First-principles data

| formula | case | theory | remark | IR intensity per cell with the field normal to the surface [km/mol] |
|---|---|---|---|---|
| OH/H-terminated Ge(100)-(2×1) (one of each per dimer, all OH on the same side of the dimer row) | band of the antisymmetric Si-C stretch of CH3 bonded to Si (mixed with the rock of CH3 bonded to Si; one mode per cell) at the reacting site after the step O-H* + SiMe3(NMe2) → O-SiMe3* + HNMe2, 1.3 nm² cell | r2SCAN+rVV10 | not checked against measurements; the product may have lower forms | 0.4 |